Simulation summary

Cu3Au-type NiPt3 | SevenNet-0 (machine-learned potential) | volume 14.6 Å³/atom